Computed values

compound	space group	system	functional	electron work function [eV]
NbPd	P4/mmm	(110) surface, 7.9 Å film	BLYP	3.95